Calculated properties

clean Rh(111), Cl atom (bonded to 3 Rh of the surface; one of 2 alike) of reacted Si2Cl6 (split into 2 × Cl2Si (on Rh) and 2 × Cl (on Rh)), coverage 1.01 per nm² by r²SCAN+rVV10 (remark: other products may be lower) → shortest Cl–Rh_surf bond distance 2.41 angstrom, max. Cl-Rh bond length (adsorbate-substrate) 2.45 angstrom, perpendicular height above the outermost heavy atom of the adsorbate-free substrate 1.9 angstrom